Calculated properties

Formula & Space group & Theory & Theoretical band gap [eV] \\
\hline
ordered TaTe$_{1.25}$Se$_{0.75}$ & Cm & rVV10 & 0.00 \\
SrLa$_2$Se$_3$ & P-3m1 & r2SCAN+SOC & 0.00 \\
Na$_2$Pt & Fm-3m & HSE06 & 1.05 \\
InSbO$_4$ & P2$_1$/c & HSE06 & 2.83 \\
RbMgTeI & P3m1 & DD-r2SCANH & 4.24 \\
GeFBr & Pmn2$_1$ & r2SCAN+rVV10 & 3.13 \\
VMoGe$_4$ & C2/m & LDA & 0.00 \\
ordered In$_{0.4}$Al$_{0.6}$As & I-4m2 & EV93 & 1.43 \\